α-cristobalite SiO2(101) surface with 4.9 single silanol groups per nm², band of the O-H stretch of hydrogen-bonded OH bonded to Si (one mode per cell) at the reacting site after the step Hf-O-H* + HfCl4 → Hf-O-HfCl3* + HCl (earlier: HfCl4 binds at O-H and loses Cl as HCl, then H2O replaces the grafted group's Cl with OH, releasing HCl (three times)), lateral cell size 1.6 nm² by rev-vdW-DF2 (remark: not checked against measurements; the product may have lower forms) → infrared band strength per cell for out-of-plane polarisation 140 km/mol
Si(100)-(2×1) with coadsorbed OH and H (one pair per dimer, all OH along one edge of the dimer row), band of the symmetric Si-O stretch of O bonded to two Si (mixed with the symmetric Si-C stretch of CH3 bonded to Si; motion of the slab's own bonds; one mode per cell) at the reacting site after the step O-H* + SiMe3(NMe2) → O-SiMe3* + HNMe2, lateral cell size 1.2 nm² by r2SCAN+rVV10 (remark: not checked against measurements; this method's intensities are noisy on Si and Ge, and weak ones by twofold or more; the product may have lower forms) → infrared band strength per cell for out-of-plane polarisation 0.7 km/mol